DFT results

GaCu2Sr [R-3m] by DFT (r2SCAN) (remark: not checked against measurements) -> Ga s contribution to the projected density of states at the Fermi level 2 %, Ga p contribution to the projected density of states at the Fermi level 53 %
dissociative attachment process e + ReOF2 → O + ReF2⁻ in the gas phase by r2SCAN-D4//ωB97X-D3(BJ) (remark: not checked against measurements) -> thermodynamic threshold energy at 0 K 5.45 eV